* RbHgF2Br [P21/m, No. 11]: r2SCAN meta-GGA shortest distance between two atoms 2.133 Å
* FeCoSb4 [P2/m]: DFT (PBEsol) shortest distance between two atoms 2.518 Å
* VIr8Ni2 [C2/m]: r2SCAN meta-GGA shortest distance between two atoms 2.622 Å
* NiCr2S4 [C2/m, No. 12]: DFT (PBEsol) shortest distance between two atoms 2.288 Å
* RuPtO4 [P21/c]: r2SCAN meta-GGA shortest distance between two atoms 1.930 Å
* V3S4 [C2/m, No. 12]: DFT (PBEsol) (remark: not the ground state) shortest distance between two atoms 2.283 Å
* Ir3Se2Te4 [C2/m, No. 12]: r2SCAN meta-GGA shortest distance between two atoms 2.545 Å
* Cs2AuCdO [P21/m, No. 11]: r2SCAN meta-GGA shortest distance between two atoms 2.100 Å
* ZrTiGeSi3 [C2]: r2SCAN meta-GGA shortest distance between two atoms 2.589 Å
* Ca2ScSbO6 [P21/c, No. 14]: HSE06 hybrid DFT shortest distance between two atoms 1.978 Å
* Mo2AsS2 [P21/m]: r2SCAN meta-GGA shortest distance between two atoms 2.337 Å
* Co5Pd2 [C2/m, No. 12]: r2SCAN meta-GGA shortest distance between two atoms 2.420 Å